DFT results

1. YCrF6 (R-3), under biaxial strain of -4.5% in the (0001) plane: HSE06 softest optical mode frequency at q = 0 (negative if unstable) 76.97 cm⁻¹
2. GeSi5C5Sn (P3m1), +1.6% biaxial strain in the (0001) plane, other dimensions held: GGA-PBEsol softest optical mode frequency at q = 0 (negative if unstable) 69.73 cm⁻¹
3. ordered Ta0.5Nb0.5Mo3 (P4/mmm), under biaxial strain of +2% in the (100) plane: r²SCAN softest optical mode frequency at q = 0 (negative if unstable) 118.4 cm⁻¹
4. ordered Mg0.75Cd0.25 (Fm-3m), in the Mg3Nd lattice: r²SCAN softest optical mode frequency at q = 0 (negative if unstable) 70.71 cm⁻¹
5. Rb2TeO3 (P321), under biaxial strain of -1.5% in the (0001) plane: HISS softest optical mode frequency at q = 0 (negative if unstable) 59.14 cm⁻¹
6. RbMgSbI6 (P312): HSE06 softest optical mode frequency at q = 0 (negative if unstable) 24.24 cm⁻¹
7. NbMo4Si (Amm2), +1% [001] uniaxial strain: GGA-PBEsol softest optical mode frequency at q = 0 (negative if unstable) 97.69 cm⁻¹
8. K2MgZnSTe2 (Cm): r²SCAN softest optical mode frequency at q = 0 (negative if unstable) 62.11 cm⁻¹, ⟨ε∞⟩ 4.600, orientationally averaged refractive index in the long-wavelength limit 2.145